r2SCAN+U gives LiCo(CO3)(PO4) (P21) a calculated minimum direct energy gap of 1.50 eV.